First-principles data

Formula	Space group	System	Method	Bulk modulus [GPa]
IrB26N27	Cm	-	r2SCAN+rVV10	141
Sr2Ga2O5	Pbca	-	r2SCAN meta-GGA	80
MnGa3(NO2)4(NO3)16	P1	-	r2SCAN+rVV10	19
Rb(O2)3	C2/c	-	r2SCAN meta-GGA	17
Nb4NiSi	P4/mcc	-	r2SCAN+rVV10	204
TiCoPt	Cmcm	-	r2SCAN meta-GGA	190
La4Ni3Ge	Pmm2	-	r2SCAN meta-GGA	59
CaMoN2	P63/mmc	no spin	r2SCAN meta-GGA	235
Sb2POF13	P21/c	-	r2SCAN+rVV10	13
Na3GdI3Cl3	R3	-	r2SCAN+rVV10	20
Pd13Hg3	Amm2	-	r2SCAN meta-GGA	161
La2BiTe	I41/amd	-	r2SCAN meta-GGA	54
Hf5Sn3B	P63/mcm	-	r2SCAN meta-GGA	125
LaMoO4	P21/c	-	r2SCAN meta-GGA	132
Mg2Al2Te2Se3	P-3m1	-	r2SCAN+rVV10	34
UHfN2	R-3m	-	r2SCAN meta-GGA	236
Sc6SbS5	C2/m	-	r2SCAN+rVV10	99
Y2Ga3Al3(BO3)8	P1	-	r2SCAN meta-GGA	201
Nb2Te	P4/nmm	-	r2SCAN+rVV10	73
luzonite Ga0.75Al0.25As	P-43m	-	r2SCAN+rVV10	76
NiIr3B3	R-3	-	r2SCAN+rVV10	265
In24IrAs7Se24	Cm	-	r2SCAN+rVV10	33
Sm2Mo2C3	C2/m	-	r2SCAN meta-GGA	157
Sc3Ir5Si2	P4/mbm	-	r2SCAN+rVV10	210